Relaxed structures from a DFT study of a Ga vacancy near the interface of pseudomorphic Al0.25Ga0.75N on GaN(0001)

They can include metastable forms and reference structures, such as a clean host or a free molecule. Learned potentials proposed many of the starting structures, and made any amorphous part.

A periodic cell (Al40Ga279N320, charge +2, net moment 1 μB), relaxed in HSE06:
639
Lattice="12.7344 11.0283 0 -12.7344 11.0283 0 0 0 25.7721" pbc="T T T"
N 6.384 7.337 0.633
N 0.006 1.835 0.711
N -4.772 4.589 0.711
N -1.582 4.588 0.711
N 1.601 4.587 0.71
N 4.794 4.583 0.689
N -6.362 7.348 0.671
N -3.177 7.348 0.715
N 0.009 7.344 0.669
N 3.195 7.345 0.707
N -11.135 10.106 0.713
N -7.954 10.105 0.718
N -4.768 10.101 0.723
N -1.587 10.099 0.722
N 1.601 10.1 0.714
N 4.782 10.098 0.705
N 7.966 10.101 0.7
N 11.144 10.102 0.706
N -9.543 12.863 0.669
N -6.36 12.869 0.701
N -3.176 12.86 0.673
N 0.007 12.861 0.722
N 3.19 12.86 0.669
N 6.373 12.863 0.708
N 9.556 12.861 0.663
N -4.77 15.613 0.688
N -1.585 15.615 0.71
N 1.596 15.618 0.717
N 4.782 15.618 0.713
N -3.186 18.371 0.684
N 0.005 18.377 0.668
N 3.189 18.38 0.714
Ga -3.179 3.665 1.336
Ga 3.195 3.667 1.336
Ga -4.776 6.429 1.341
Ga -1.58 6.429 1.34
Ga 1.596 6.43 1.339
Ga 4.796 6.428 1.323
Ga -6.363 9.177 1.348
Ga 0.009 9.176 1.344
Ga 3.193 9.183 1.349
Ga 6.376 9.172 1.323
Ga 9.553 9.181 1.337
Ga -11.134 11.946 1.341
Ga -7.956 11.947 1.341
Ga -4.765 11.945 1.342
Ga -1.588 11.942 1.347
Ga 1.606 11.943 1.343
Ga 4.778 11.942 1.334
Ga 7.969 11.944 1.332
Ga 11.141 11.944 1.334
Ga -3.176 14.693 1.339
Ga 3.19 14.693 1.341
Ga 6.372 14.698 1.35
Ga -4.772 17.455 1.329
Ga -1.586 17.461 1.329
Ga 1.592 17.461 1.341
Ga 4.784 17.458 1.341
Ga 0.003 20.21 1.337
Ga 0.006 3.671 1.351
Ga -9.547 9.186 1.356
Ga -3.177 9.181 1.361
Ga -6.356 14.7 1.35
Ga 0.007 14.699 1.355
N -3.18 3.671 3.291
N 0.005 3.674 3.3
N 3.192 3.673 3.29
N -4.775 6.431 3.295
N -1.587 6.431 3.294
N 1.595 6.43 3.293
N 4.785 6.428 3.281
N -9.548 9.189 3.305
N -6.365 9.186 3.301
N -3.181 9.187 3.308
N 0.004 9.184 3.297
N 3.188 9.185 3.299
N 6.371 9.179 3.281
N 9.553 9.183 3.29
N -11.136 11.947 3.295
N -7.955 11.948 3.295
N -4.772 11.947 3.296
N -1.592 11.945 3.3
N 1.597 11.944 3.297
N 4.777 11.943 3.29
N 7.964 11.943 3.287
N 11.144 11.945 3.289
N -6.362 14.702 3.298
N -3.183 14.699 3.292
N 0.002 14.702 3.304
N 3.186 14.699 3.295
N 6.37 14.701 3.3
N -4.774 17.456 3.284
N -1.59 17.459 3.286
N 1.592 17.46 3.295
N 4.779 17.46 3.296
N 0.003 20.214 3.291
Ga 0.002 1.834 3.93
Ga -4.772 4.592 3.93
Ga -1.59 4.592 3.93
Ga 1.597 4.592 3.931
Ga 4.78 4.594 3.932
Ga -6.365 7.348 3.938
Ga -3.181 7.347 3.935
Ga 0.003 7.348 3.936
Ga 3.191 7.347 3.927
Ga 6.372 7.347 3.93
Ga -11.142 10.107 3.932
Ga -7.956 10.108 3.936
Ga -4.774 10.107 3.937
Ga -1.587 10.106 3.936
Ga 1.595 10.106 3.933
Ga 4.782 10.105 3.925
Ga 7.961 10.104 3.922
Ga 11.144 10.106 3.926
Ga -9.546 12.865 3.937
Ga -6.364 12.864 3.937
Ga -3.181 12.864 3.94
Ga 0.004 12.863 3.935
Ga 3.188 12.862 3.935
Ga 6.37 12.861 3.928
Ga 9.553 12.862 3.93
Ga -4.771 15.621 3.934
Ga -1.591 15.622 3.931
Ga 1.596 15.621 3.933
Ga 4.777 15.62 3.932
Ga -3.182 18.376 3.927
Ga 0.001 18.378 3.932
Ga 3.186 18.376 3.934
N 0 1.837 5.885
N -4.776 4.595 5.886
N -1.592 4.595 5.886
N 1.595 4.593 5.888
N 4.778 4.594 5.889
N 3.187 7.35 5.885
N 6.368 7.349 5.887
N -6.368 7.352 5.892
N -3.184 7.352 5.89
N 0 7.352 5.889
N -11.144 10.109 5.888
N -7.959 10.111 5.893
N -4.776 10.111 5.894
N -1.592 10.11 5.892
N 1.591 10.109 5.888
N 4.776 10.108 5.882
N 7.958 10.108 5.879
N 11.142 10.108 5.882
N -9.549 12.867 5.894
N -6.367 12.868 5.894
N -3.186 12.867 5.896
N -0.001 12.866 5.89
N 3.183 12.866 5.889
N 6.367 12.865 5.883
N 9.55 12.865 5.885
N -4.776 15.622 5.891
N -1.595 15.622 5.889
N 1.591 15.623 5.889
N 4.774 15.623 5.888
N -3.186 18.378 5.884
N -0.002 18.379 5.887
N 3.183 18.38 5.89
Ga -3.185 3.675 6.52
Ga -0.001 3.675 6.52
Ga 3.185 3.677 6.526
Ga -4.776 6.431 6.524
Ga -1.593 6.432 6.522
Ga 1.592 6.433 6.52
Ga 4.775 6.432 6.525
Ga -9.553 9.189 6.524
Ga -6.368 9.189 6.525
Ga -3.184 9.19 6.526
Ga 0 9.191 6.524
Ga 3.184 9.191 6.519
Ga 6.367 9.191 6.516
Ga 9.549 9.19 6.517
Ga -11.145 11.946 6.521
Ga -7.957 11.948 6.53
Ga -4.777 11.948 6.532
Ga -1.591 11.947 6.526
Ga 1.591 11.948 6.524
Ga 4.775 11.947 6.52
Ga 7.958 11.946 6.517
Ga 11.141 11.946 6.518
Ga -6.367 14.705 6.53
Ga -3.185 14.706 6.529
Ga -0.001 14.704 6.524
Ga 3.182 14.704 6.524
Ga 6.366 14.703 6.521
Ga -4.775 17.46 6.525
Ga -1.593 17.461 6.521
Ga 1.59 17.46 6.524
Ga 4.774 17.46 6.524
Ga -0.002 20.218 6.52
N -3.188 3.678 8.476
N -0.004 3.678 8.479
N 3.184 3.68 8.488
N -4.779 6.435 8.48
N -1.596 6.435 8.479
N 1.587 6.437 8.477
N 4.771 6.432 8.486
N -9.555 9.191 8.483
N -6.37 9.191 8.483
N -3.187 9.193 8.486
N -0.005 9.194 8.481
N 3.179 9.194 8.478
N 6.363 9.194 8.473
N 9.547 9.192 8.476
N -11.146 11.948 8.478
N 7.955 11.95 8.473
N 11.139 11.949 8.475
N -7.958 11.951 8.492
N -4.782 11.952 8.494
N -1.595 11.951 8.484
N 1.586 11.951 8.482
N 4.771 11.951 8.476
N -6.37 14.706 8.497
N -3.19 14.709 8.491
N -0.005 14.706 8.484
N 3.178 14.707 8.481
N 6.362 14.706 8.48
N -4.778 17.46 8.486
N -1.595 17.463 8.478
N 1.587 17.462 8.481
N 4.771 17.463 8.481
N -0.004 20.219 8.478
Ga -0.006 1.838 9.11
Ga -4.779 4.596 9.112
Ga -1.599 4.597 9.11
Ga 1.585 4.601 9.108
Ga 4.773 4.598 9.125
Ga -6.372 7.351 9.112
Ga -3.188 7.352 9.114
Ga -0.006 7.356 9.109
Ga 3.176 7.357 9.107
Ga 6.364 7.36 9.104
Ga -11.149 10.11 9.112
Ga -7.962 10.107 9.113
Ga -4.78 10.109 9.116
Ga -1.594 10.114 9.118
Ga 1.586 10.115 9.113
Ga 4.772 10.115 9.109
Ga 7.955 10.114 9.107
Ga 11.14 10.112 9.11
Ga -9.558 12.866 9.108
Ga -6.37 12.871 9.131
Ga -3.184 12.868 9.115
Ga -0.004 12.869 9.12
Ga 3.179 12.87 9.112
Ga 6.363 12.867 9.111
Ga 9.546 12.868 9.107
Ga -4.78 15.626 9.128
Ga -1.594 15.629 9.116
Ga 1.588 15.626 9.118
Ga 4.769 15.625 9.114
Ga -3.183 18.384 9.111
Ga -0.004 18.382 9.113
Ga 3.179 18.379 9.115
N -0.006 1.84 11.07
N -4.781 4.6 11.071
N -1.603 4.601 11.07
N 1.583 4.604 11.069
N 4.773 4.598 11.105
N -6.375 7.354 11.069
N -3.191 7.353 11.073
N -0.009 7.359 11.067
N 3.171 7.36 11.067
N 6.361 7.365 11.061
N -11.152 10.112 11.073
N -7.963 10.109 11.075
N -4.784 10.113 11.079
N -1.597 10.119 11.08
N 1.579 10.12 11.073
N 4.769 10.119 11.067
N 7.952 10.118 11.065
N 11.141 10.116 11.068
N -9.561 12.867 11.067
N -6.372 12.876 11.114
N -3.187 12.871 11.075
N -0.011 12.872 11.083
N 3.174 12.873 11.069
N 6.36 12.869 11.069
N 9.544 12.871 11.063
N -4.786 15.627 11.107
N -1.6 15.631 11.076
N 1.583 15.628 11.079
N 4.764 15.628 11.074
N -3.184 18.385 11.07
N -0.008 18.382 11.071
N 3.175 18.378 11.075
Ga -3.193 3.677 11.704
Ga -0.013 3.679 11.69
Ga 3.161 3.673 11.691
Ga -4.784 6.435 11.707
Ga -1.597 6.437 11.705
Ga 1.579 6.443 11.701
Ga 4.767 6.459 11.689
Ga -9.561 9.188 11.695
Ga -6.374 9.186 11.707
Ga -3.187 9.19 11.697
Ga -0.007 9.195 11.708
Ga 3.175 9.204 11.69
Ga 6.361 9.205 11.7
Ga 9.546 9.201 11.691
Ga -11.154 11.947 11.704
Ga -7.979 11.942 11.696
Ga -4.765 11.944 11.706
Ga -1.598 11.954 11.721
Ga 1.586 11.958 11.71
Ga 4.765 11.958 11.706
Ga 7.954 11.956 11.704
Ga 11.132 11.953 11.703
Ga -6.372 14.713 11.733
Ga -3.178 14.704 11.706
Ga -0.01 14.712 11.71
Ga 3.174 14.708 11.712
Ga 6.359 14.708 11.695
Ga -4.781 17.487 11.694
Ga -1.595 17.466 11.716
Ga 1.581 17.465 11.713
Ga 4.769 17.463 11.709
Ga -0.009 20.218 11.707
N -0.015 3.68 13.643
N -9.563 9.189 13.649
N 3.17 9.21 13.642
N 9.544 9.207 13.639
N 6.355 14.712 13.646
N -3.195 3.647 13.668
N 3.152 3.641 13.661
N -4.814 6.454 13.671
N -1.569 6.454 13.669
N 1.55 6.46 13.668
N 4.787 6.483 13.654
N -6.375 9.158 13.675
N -3.186 9.19 13.65
N -0.011 9.166 13.673
N 6.357 9.174 13.66
N -11.123 11.966 13.67
N -8.01 11.955 13.667
N -4.734 11.959 13.681
N -1.638 11.978 13.693
N 1.606 11.979 13.675
N 4.733 11.978 13.668
N 7.98 11.975 13.666
N 11.104 11.973 13.666
N -3.181 14.675 13.674
N -0.021 14.716 13.669
N 3.167 14.679 13.676
N -4.81 17.514 13.654
N -1.573 17.476 13.684
N 1.549 17.481 13.677
N 4.795 17.483 13.673
N -0.01 20.186 13.671
N -6.377 14.716 13.796
Ga 4.688 4.652 14.216
Ga -6.375 12.791 14.229
Ga -4.708 15.693 14.243
Ga -0.013 1.843 14.28
Ga -4.789 4.596 14.283
Ga -1.607 4.598 14.28
Ga 1.557 4.607 14.276
Al -6.376 7.349 14.27
Ga -3.191 7.351 14.283
Al -0.015 7.363 14.268
Ga 3.159 7.385 14.275
Al 6.358 7.38 14.261
Ga -11.155 10.108 14.283
Ga -7.976 10.091 14.283
Ga -4.774 10.091 14.284
Ga -1.602 10.116 14.289
Ga 1.58 10.125 14.283
Ga 4.765 10.126 14.28
Ga 7.953 10.122 14.282
Ga 11.134 10.119 14.282
Al -9.571 12.865 14.264
Al -3.187 12.885 14.301
Ga -0.01 12.879 14.299
Al 3.172 12.877 14.273
Ga 6.358 12.876 14.283
Al 9.541 12.873 14.268
Ga -1.602 15.63 14.324
Ga 1.576 15.628 14.298
Ga 4.765 15.625 14.286
Ga -3.182 18.412 14.291
Al -0.011 18.385 14.277
Ga 3.171 18.379 14.286
N 6.344 7.374 16.145
N -0.002 1.88 16.239
N -4.817 4.582 16.242
N -1.571 4.582 16.24
N 1.55 4.588 16.24
N 4.763 4.607 16.221
N -6.377 7.354 16.169
N -3.191 7.389 16.242
N -0.013 7.364 16.167
N 3.165 7.406 16.236
N -11.118 10.097 16.243
N -7.995 10.098 16.248
N -4.752 10.093 16.248
N 1.605 10.109 16.242
N 4.731 10.109 16.236
N 7.979 10.102 16.238
N 11.11 10.105 16.237
N -9.553 12.875 16.168
N -6.372 12.889 16.239
N -3.21 12.912 16.224
N 3.166 12.878 16.17
N 6.357 12.91 16.241
N 9.545 12.873 16.165
Al -6.381 14.727 16.19
N 4.787 15.61 16.246
N -4.814 15.655 16.231
N -3.187 18.435 16.231
N -0.014 18.383 16.174
N 3.172 18.418 16.246
N -1.637 10.109 16.251
N -0.021 12.916 16.26
N -1.632 15.6 16.312
N 1.525 15.609 16.26
Ga -3.195 3.671 16.842
Al -0.014 3.68 16.831
Ga 3.161 3.674 16.817
Ga -4.79 6.436 16.844
Ga -1.593 6.439 16.841
Ga 1.571 6.453 16.834
Ga 4.775 6.478 16.81
Al -9.564 9.189 16.837
Ga -6.375 9.174 16.841
Al -3.185 9.185 16.839
Ga -0.009 9.194 16.843
Al 3.171 9.216 16.831
Ga 6.355 9.202 16.845
Al 9.545 9.207 16.843
Ga -4.766 11.94 16.837
Ga -11.149 11.952 16.841
Ga -7.98 11.952 16.828
Ga 1.585 11.967 16.85
Ga 4.756 11.967 16.843
Ga 7.957 11.961 16.843
Ga 11.127 11.959 16.843
Ga 3.161 14.705 16.849
Al 6.353 14.709 16.841
Ga 4.77 17.465 16.846
Ga -0.013 20.217 16.844
Ga -1.609 11.966 16.858
Ga -3.282 14.739 16.936
Al -0.041 14.714 16.87
Ga -4.801 17.523 16.907
Ga -1.608 17.485 16.86
Ga 1.568 17.471 16.851
N -0.002 3.678 18.727
N -9.555 9.195 18.732
N -3.172 9.175 18.734
N 3.168 9.222 18.726
N 9.571 9.241 18.728
N 6.355 14.713 18.734
N -3.188 3.644 18.8
N 3.197 3.647 18.788
N -1.557 6.448 18.801
N -4.811 6.452 18.803
N 1.559 6.46 18.798
N 4.795 6.49 18.773
N -6.372 9.146 18.804
N -0.005 9.16 18.803
N 6.331 9.203 18.8
N -4.727 11.923 18.801
N -11.092 11.979 18.801
N -7.967 11.992 18.798
N -1.644 11.98 18.818
N 1.603 11.984 18.809
N 4.725 11.992 18.801
N 7.986 11.981 18.799
N 11.12 11.986 18.8
N -0.076 14.718 18.765
N 3.153 14.679 18.807
N -1.569 17.497 18.814
N 1.547 17.487 18.809
N 4.798 17.482 18.804
N -4.817 17.658 18.763
N 0.003 20.194 18.803
N -3.388 14.705 19.068
Ga 0.002 1.848 19.408
Ga -4.791 4.588 19.407
Ga -1.597 4.59 19.407
Ga 1.534 4.609 19.407
Al -6.374 7.335 19.41
Ga -3.181 7.34 19.411
Al -0.009 7.359 19.406
Ga 3.149 7.425 19.401
Al 6.4 7.386 19.374
Ga -4.751 10.029 19.42
Ga -11.14 10.11 19.409
Ga -7.979 10.063 19.414
Ga -1.596 10.1 19.417
Ga 1.584 10.127 19.411
Ga 4.758 10.14 19.407
Ga 7.963 10.113 19.389
Ga 11.14 10.125 19.407
Al -9.547 12.869 19.418
Ga -0.013 12.886 19.429
Al 3.17 12.881 19.411
Ga 6.362 12.881 19.405
Al 9.549 12.871 19.403
Ga 1.556 15.628 19.416
Ga 4.767 15.618 19.409
Ga -3.218 18.412 19.368
Al -0.007 18.395 19.411
Ga 3.174 18.38 19.412
Ga 4.505 4.798 19.499
Ga -6.32 12.582 19.521
Al -3.194 12.808 19.478
Ga -1.626 15.682 19.479
N -4.658 14.988 19.706
N -4.673 15.392 21.077
N 4.844 4.565 21.333
N -6.365 7.344 21.297
N 0.011 7.34 21.294
N 6.375 7.337 21.272
N -3.154 12.799 21.34
N -9.538 12.862 21.296
N 3.186 12.864 21.3
N 9.556 12.865 21.293
N -3.154 18.418 21.343
N 0.011 18.384 21.3
N 0.011 1.876 21.363
N -4.804 4.572 21.364
N -1.549 4.571 21.363
N 1.58 4.57 21.358
N -3.177 7.376 21.366
N 3.197 7.381 21.355
N -11.102 10.092 21.365
N -7.987 10.082 21.364
N -4.737 10.068 21.37
N -1.612 10.066 21.371
N 1.629 10.084 21.367
N 4.746 10.087 21.365
N 7.998 10.087 21.353
N 11.121 10.095 21.365
N -6.358 12.851 21.377
N 0.007 12.895 21.383
N 6.37 12.901 21.363
N -1.522 15.606 21.408
N 1.569 15.603 21.371
N 4.811 15.601 21.365
N 3.188 18.415 21.367
Ga -4.744 17.465 21.833
Al -6.328 14.662 21.897
Ga 3.179 3.643 21.99
Ga -3.18 3.662 21.971
Al 0.004 3.671 21.975
Ga -4.78 6.426 21.976
Ga -1.577 6.427 21.975
Ga 1.592 6.436 21.975
Ga 4.806 6.466 21.982
Al -9.553 9.179 21.979
Ga -6.365 9.16 21.985
Al -3.169 9.166 21.985
Ga 0.014 9.165 21.979
Al 3.192 9.192 21.974
Ga 6.38 9.185 21.957
Al 9.559 9.193 21.958
Ga -11.14 11.944 21.976
Ga -7.991 11.921 22.004
Ga -4.728 11.902 22.024
Ga -1.559 11.908 22.002
Ga 1.613 11.945 21.981
Ga 7.97 11.949 21.964
Ga 4.774 11.951 21.973
Ga 11.137 11.952 21.971
Ga -3.081 14.627 21.988
Al 0.033 14.696 21.994
Ga 3.192 14.692 21.976
Al 6.371 14.699 21.972
Ga -1.567 17.478 21.983
Ga 1.589 17.464 21.978
Ga 4.784 17.457 21.976
Ga 0.004 20.212 21.974
N -6.334 14.699 23.786
N -4.797 17.433 23.82
N -3.176 3.632 23.925
N 3.203 3.63 23.922
N 0.014 3.672 23.863
N -4.804 6.447 23.929
N -1.548 6.446 23.928
N 1.569 6.444 23.924
N 4.819 6.439 23.913
N -6.362 9.144 23.933
N 0.01 9.14 23.931
N 6.379 9.135 23.911
N -9.543 9.188 23.867
N -3.176 9.181 23.872
N 3.192 9.178 23.862
N 9.556 9.18 23.852
N -11.098 11.965 23.926
N -7.984 11.962 23.936
N -4.731 11.951 23.949
N -1.61 11.95 23.946
N 1.637 11.957 23.933
N 4.749 11.958 23.927
N 8 11.961 23.92
N 11.116 11.963 23.925
N -3.169 14.647 23.917
N 0.014 14.693 23.879
N 3.191 14.658 23.93
N 6.373 14.699 23.864
N -1.546 17.475 23.93
N 1.565 17.477 23.931
N 4.814 17.476 23.929
N 0.008 20.176 23.927
Ga 0.004 1.838 24.535
Ga -4.774 4.585 24.533
Ga -1.581 4.585 24.534
Ga 1.596 4.588 24.537
Ga 4.807 4.582 24.514
Al -6.362 7.341 24.547
Ga -3.177 7.345 24.538
Al 0.008 7.343 24.546
Al 6.392 7.333 24.503
Ga 3.192 7.351 24.534
Ga -11.133 10.102 24.537
Ga -7.958 10.094 24.547
Ga -1.585 10.089 24.548
Ga 1.607 10.098 24.538
Ga 4.783 10.096 24.527
Ga 7.971 10.101 24.522
Ga 11.142 10.1 24.528
Ga -6.354 12.869 24.528
Ga 0.017 12.861 24.548
Al 3.194 12.859 24.545
Ga 6.375 12.865 24.53
Al 9.556 12.861 24.538
Ga -4.76 15.609 24.514
Ga -1.568 15.618 24.536
Ga 1.601 15.617 24.541
Ga 4.787 15.614 24.535
Ga -3.183 18.371 24.499
Al 0.01 18.379 24.545
Ga 3.19 18.38 24.538
Ga -4.764 10.084 24.553
Al -3.165 12.849 24.556
Al -9.546 12.859 24.552
